Computed values

## 2H-lead(II) iodide [P-3m1, no. 164], -1.5% biaxial strain in the (0001) plane
GW (G₀W₀@PBE) results
calculated direct gap Eg,dir: 3.099 eV
lab value: unstrained PbI2 (P-3m1): band gap 2.4 eV (approximate)